DFT results

| compound | system | method | remark | electron affinity [eV] |
|---|---|---|---|---|
| ScGeBiTe4 | 2D sheet | vdW-DF2 | doubtful | 5.34 |
| Ge2Bi2Se5 | 2D sheet | revTPSS | - | 4.88 |
| SnMoS4 | 2D sheet | DFT (r2SCAN) | - | 5.89 |
| Bi2Sb2STe5 | 2D sheet | DFT (LDA) | - | 4.51 |